At the r2SCAN+rVV10 level, tetragonal PbTiO3 with Fe replacing Ti at the 180° domain wall on (110) (with a and b clamped to SrTiO3, charge -1, defect at (0.5, 0.5, 0.5) of the non-polar parent's cell, one defect per 91 Å² of wall) shows a shortest bond distance around Fe at the energetically preferred domain-wall site of 1.92 angstrom, a Bader charge on Fe at the lowest-energy domain-wall site of 1.85 e, a magnetic moment of Fe (at its best place at the wall) of 4.05 μB, a distance from Fe to its nearest bonded neighbor in the preferred domain of 1.85 angstrom, a net Bader charge of Fe in the lower-energy domain of 1.84 e and a magnetic moment of Fe (in its preferred domain) of 4.03 μB.

According to r2SCAN with HSE06 band edges, interstitial Ru in rhombohedral BaTiO3 (space group R3m) (in the growth that favours it most, with chemical potentials relative to the elements of 0 eV for Ru) (remark: a lower state may be missing; not checked against measurements) has an E_f(q = +4, E_F = E_VBM) of -2.83 eV, an E_f(q = +3, E_F = E_VBM) of -1.56 eV, an E_f(q = +2, E_F = E_VBM) of 0.63 eV, an E_f(q = +1, E_F = E_VBM) of 2.84 eV, an E_f(q = 0, E_F = E_VBM) of 5.95 eV and a formation energy ΔE_f with the Fermi level at the center of the bandgap of 4.37 eV.

According to HSE06, an O atom (bonded to 3 Hf at 2.01 to 2.15 Å; 1.7 Å from the defect's centre; 0.8 Å into the amorphous HfO2 from the SiO2/HfO2 interface nearest the channel's upper face) at an O vacancy (charge +2; 0.6 Å into the amorphous SiO2 from the SiO2/HfO2 interface nearest the channel's upper face) in a stack of HfO2-on-SiO2 dielectric stack on the (110) surface of silicon (remark: one small model of the interface; includes a wider rearrangement of the stack) has an O IAO charge (ground state) of -0.75 e.

At the HSE06 level, aluminum at an interstitial site (Al_i) in ordered Hf0.5Zr0.5O2 (space group P-1, #2) (an ordered alloy, with the pure elements as reservoirs) (remark: a lower state may be missing; not checked against measurements) shows an E_f(q = 0, E_F = E_VBM) of 4.64 eV and an E_f(q = -1, E_F = E_VBM) of 9.82 eV.

According to HSE06, the oxygen-silicon pair (O_i–Si_Y) in cubic yttrium oxide (space group Ia-3, #206) (in its lowest form at each charge) (remark: not checked against measurements) has a relaxation volume ΔV_rel of the +1 charge state, Fermi energy at the valence band edge of -3.1 Å³, a relaxation volume in charge state +1 with the Fermi level at the conduction band minimum of 1.6 Å³, a min. slope of formation energy vs. (001) biaxial tensile strain across orientational variants of the defect, q = +1, E_F = VBM of 18 meV/%, a (dE_f/dε_∥)_max over orientations, (001) biaxial strain, tension positive, q = +1, E_F = E_VBM of 40 meV/%, a dE_f/dε for uniaxial stress ∥ [110] (ε > 0 in tension, q = +1, E_F = E_VBM, min. over orientations) of -33 meV/% and a maximum strain derivative of the defect formation energy over orientations, uniaxial tension along [110], charge state +1, Fermi level at the VBM of 57 meV/%.

According to RPBE//rev-vdW-DF2, the reaction Si3H8* → SiH3SiH2SiH2* + H* on Si-terminated IrSi(011) (axes b < a < c) precovered with 7.6 Si per nm² (1.57 nm² cell) has a reverse activation barrier from the separately adsorbed products of 1.32 eV and an E_TS relative to the gas-phase reactant of 0.77 eV.

At the r2SCAN+rVV10 level, a C atom (in C4F4; bonded to 2 F and C, and to O of the surface) of reacted hexafluorobutadiene (split into C4F4 (on Hf and O) and 2 × F (on Hf)) on bare m-HfO2(001) surface (coverage 0.95 per nm²) (remark: the surface is metastable, as it has a lower form; other products may be lower) shows a shortest C-F bond distance of 1.33 angstrom, a longest C–F bond of 1.55 angstrom, a C–C bond length of 1.49 angstrom, a distance from adsorbate C to the bonded surface O atom of 1.31 angstrom and a z − z(top heavy atom of the adsorbate-free surface) of 1.0 angstrom.

At the r2SCAN level, cleavage through a sheet of Ta on Rh sites in the (111) plane of Rh (rhodium) (space group Fm-3m, #225) (4.0 Ta per nm² or 1 per 4 primitive cells of the plane, neutral cell, cut between atomic planes 2.19 Å apart, with Ta on the relaxed surface after cleaving) (remark: r2SCAN probably overstates the clean faces' magnetism) shows a Ta Bader charge of 1.43 e, a shortest Ta-Rh interatomic distance of 2.625 angstrom and a signed perpendicular distance Δz of Ta above the outermost atom of the host of -0.05 angstrom.

At the HSE06 level, the hydrogen-beryllium pair (H_i–Be_Si) in 4H-silicon carbide (4H polytype, charge 0, spin 1/2, on the quasi-cubic site of Si, about C1 symmetry, nucleus: Si with 4 C at 1.87 to 1.92 Å, 1.87 Å from the atom with the most spin) (remark: the isotropic part lacks core polarization) shows a weakest principal silicon-29 hyperfine coupling of 21.1 MHz, a median-magnitude eigenvalue of A(²⁹Si) of 25.3 MHz and a silicon-29 hyperfine interaction along the principal axis of strongest coupling of 26.6 MHz.

According to r2SCAN, beryllium incorporated on the scandium sublattice (BeSc) in ScAl (space group Pm-3m, #221) (remark: not checked against measurements; may not be converged with the cell's size) has a heat of solution of beryllium (references: bulk Be and bulk Sc) of 1.70 eV.

According to r2SCAN, a Zn atom (bonded to 5 O; 3.74 Å from the defect) at an O vacancy holding one H (charge -1; as H on metal; the missing O was bonded to 1 Ga and 3 Zn; nearest metals Zn at 1.7 Å, Ga at 1.9 Å, Zn at 1.9 Å, Zn at 2.0 Å and Zn at 3.5 Å) in amorphous GaZnO_x (Ga/Zn = 1/2) (remark: such values missed their lab check; a learned potential made the glass; it may ionize in a larger cell; metals trap two of the electrons, and in HSE06 such forms are almost never as stable as charge +1) has a ⁶⁷Zn C_Q of 32.4 MHz and an EFG asymmetry parameter η of 0.40.

According to r2SCAN, vacancy-assisted diffusion of substitutional sulfur on oxygen sites in alpha-quartz germanium dioxide (space group P3121, #152) (path: the lowest for long-range travel along one line, charge +2) (remark: not checked against measurements) has a diffusion barrier of 2.91 eV.

According to r2SCAN ΔSCF, a Ti atom (bonded to 5 N at 1.94 to 2.14 Å and 1 O at 2.17 Å; bonded to the added O; 2.2 Å into the electrode from the electrode's other outer plane) at O on N's site (4.3 Å into the electrode from the electrode's outer plane) in a stack of amorphous Al2O3 between TiN(001) electrodes with 5.2 more O per nm² (remark: atoms' shifts narrowly missed their lab check; one small model of the interface; the stack has a lower, rebuilt form) has a Ti 2p3/2 core-electron binding energy (CEBE) from the Fermi level, with one-line calibration to experiment of 455.32 eV and a Ti 2p binding energy shift with respect to the average peak position within the electrode without the defect of 0.29 eV.

At the PBE0-D3(BJ)/SMD//B3LYP-D4 level, the breaking of the Sc-N bond in a cluster model of ScN, Sc(OH)F(H2O)-NHSc(OH)2(H2O), on reaction with HF in the aqueous phase (3 further explicit waters, etchant at 1 mol/L, a path on which the metal first binds the new group) (remark: this method missed its lab check; the change with temperature is unreliable; the metal has fewer neighbors than in many solids, so may react far more easily than its film; the metal may hold too few waters; ωB97M-V's barriers on metals are below measured ones; forms with a further bridge, which can be much lower, were left out) shows a log10 of the per-bond transition state theory rate in s⁻¹ at 80 °C in 1 M etchant of 6.3.

According to r2SCAN, an In atom (bonded to 5 O; 2.61 Å from the defect) at interstitial H (charge +1; as a hydroxyl; nearest metals Zn at 2.4 Å, Ga at 2.4 Å, In at 2.6 Å, In at 2.6 Å and In at 2.7 Å) in a-InGaZnO (In:Ga:Zn = 1:2:1) (remark: such values missed their lab check, which had only other elements; a learned potential made the glass) has an indium-115 quadrupolar coupling C_Q of -157 MHz and an EFG asymmetry parameter η of 0.27.

According to HSE06 (partly with r2SCAN force constants) + T-matrix and Boltzmann transport, Mn on Ga's site in ZnInGaO4 (space group R3m) (ordered model, neutral, 4 unpaired electrons, averaged over directions) (remark: the same calculation in r2SCAN missed its lab check; leaves out scattering by the defect's spin or reorientation; the real, disordered material conducts heat much less well) has a number density of defects degrading the 300 K lattice thermal conductivity by 10% of 5.2e+20 cm⁻³.